tetragonal VAgAl2 in #123
functional: DFT (PBEsol)
remark: doubtful
average vF: 3.803 10⁵ m/s